{"formula": "HfNb2Se6 (hafnium niobium selenide)", "sg": "C2/m", "xc": "r²SCAN+rVV10", "D(E_F) with spin-orbit interaction [per eV per atom]": 0.30}
{"formula": "Sr-Au-Sn compound Sr3Au9Sn2", "sg": "Immm", "xc": "DFT (r2SCAN)", "D(E_F) with spin-orbit interaction [per eV per atom]": 0.30}
{"formula": "Hf-Zr-In compound HfZr5In3", "sg": "P6_3/mcm", "xc": "DFT (r2SCAN)", "D(E_F) with spin-orbit interaction [per eV per atom]": 1.05}
{"formula": "Rh-Pt compound RhPt", "sg": "R-3m", "xc": "DFT (r2SCAN)", "D(E_F) with spin-orbit interaction [per eV per atom]": 1.54, "E_coh with spin-orbit coupling [eV atom⁻¹]": 5.21}